compound; symmetry; case; theory; cell volume per atom [Å³/atom]
germanium tetrahydride (GeH4); C2/c; under an applied pressure of 2 GPa; rev-vdW-DF2; 10.6